| Crystal | Space group | Functional | Computed E_g [eV] |
|---|---|---|---|
| ordered Sr0.25Ca0.75Se | P4/mmm | HSE06 | 3.0 |
| Ca12PdZn6 | Im-3 | r2SCAN | 0.0 |
| cesium lithium plutonium bromide (CsLiPuBr5) | C2/c | HSE06 | 3.3 |
| YSeF | P63/mmc | HSE06 | 2.7 |